Simulation summary

At the B3LYP level, MgO6SrTaY [F-43m, #216] shows a theoretical bandgap energy of 4.96 eV.
At the r2SCAN+rVV10 level, Nb2SSe9Sn3 [P3m1, #156] shows a theoretical bandgap energy of 0.00 eV.
At the MS-PBEl level, CuInPdTi [F-43m, #216] shows a theoretical bandgap energy of 0.00 eV.
According to mBJ, Au3O6Y [C2/m, #12] has a theoretical bandgap energy of 1.81 eV.
According to DFT-PBEsol, FeCl2F6 [R-3] has a theoretical bandgap energy of 0.00 eV.
According to LDA+U, NbVF6 [Fm-3m] (remark: not the ground state) has a theoretical bandgap energy of 0.00 eV.
According to DFT-PBEsol, Ca3O6S [R-3, #148] has a theoretical bandgap energy of 3.98 eV.
At the MS-PBEl level, tin monosulfide [P-6m2, #187] shows a theoretical bandgap energy of 0.00 eV. In experiments on SnS (orthorhombic, Pnma), the band gap is 1.11 eV (single crystal, 77 K, indirect, optical absorption).
At the r2SCAN-L level, Ni6PdSn4 [P3m1, #156] shows a theoretical bandgap energy of 0.00 eV.
At the r2SCAN+rVV10 level, AlBN2 [Pmm2, #25] shows a theoretical bandgap energy of 3.20 eV.
According to rev-vdW-DF2, ordered ScAl0.5In0.5Te3 [Cm, #8] (remark: doubtful: the cells may differ in a second way, such as a distortion that only some of them made, so their differences needn't come from the stated change) has a theoretical bandgap energy of 0.00 eV.
According to HSE06+D3(BJ), C3H5AuClN [P2_1/m, #11] (under an applied pressure of 2 GPa) has a theoretical bandgap energy of 4.19 eV.